Calculated properties

At the PBEsol on r2SCAN+rVV10 geometries level, a free-standing (101) slab of tetragonal (P42/nmc) ZrO2 with 6 cation layers (indexed on a 3.6 × 3.6 × 5.2 Å cell, bare, doped with 1 La for Zr and 1 interstitial H per 45 Å² cell, dopants in the second cation layer) (remark: the same calculation in r2SCAN+rVV10 missed its lab check) shows a segregation energy E_seg relative to the centre of the film (negative if favourable) of -0.432 eV per La.
At the r2SCAN+rVV10 level, a Pca2_1 HfO2 (100) slab in vacuum (6 cation layers) (polar axis c, 1×2 cell, bare, doped with 1 La for Hf and 1 interstitial H per 51 Å² cell, dopants in the outermost cation layer) (remark: this method missed its lab check; the doped film is only metastable; the doped film is only metastable with the dopants in the middle) shows a segregation energy E_seg relative to the centre of the film (negative if favourable) of -2.915 eV per La.